DFT results

formula  space group  method  remark  ρ [g/cm3]  experiment
trigonal Sm₂O₂Se  #164  DFT (r2SCAN)  4f levels left out  7.34  -
orthorhombic WAlO₄  #65  r2SCAN+U  -  7.56  WAlO4 (C2/m): density = 7.69 g/cm³ (single crystal)